Computed values

ordered In0.75Ga0.25Sb [P-43m]
functional: LDA (VWN)
remark: doubtful: it includes the strain energy of another functional's geometry
ΔH_mix relative to InSb (F-43m) and GaSb (F-43m): 9.934 meV/atom

CuAu-ordered In0.5Ga0.5Sb
functional: revPBE
remark: doubtful: it includes the strain energy of another functional's geometry
ΔH_mix relative to InSb (F-43m) and GaSb (F-43m): 14.28 meV/atom